{"compound": "beta-silicon carbide", "system": "Cd_C defect, q = +4", "method": "HSE06 (partly with r2SCAN force constants) + T-matrix", "remark": "not checked against measurements; the defect's scattering is probably a little low; a weak resonance can come from the cell's size; from a small supercell, whose images affect the defect strongly; rough, as an atom is too loosely held to be harmonic", "resonance frequency for phonon scattering [THz]": 1.3}